First-principles data

Sb1 Se4 Sn2 [Fdd2, no. 43]
functional: r2SCAN+rVV10
formation energy: -0.32 eV per atom

Ca2 In9 Sn1 [P4/mmm, no. 123]
functional: r2SCAN
width of hyperbolic range: 0.00 eV
mean interband ε2 from 800 to 2500 nm: 93